Computed values

compound	space group	theory	result
HgZn4Te3Se2	P1	r2SCAN+rVV10	formation energy from the elements -0.55 eV per atom
ordered HfTe0.25Se1.75	P3m1	r2SCAN+rVV10	calculated density 7.39 g/cc; energy above the convex hull of competing phases 6 meV atom⁻¹; cohesive energy 5.48 eV per atom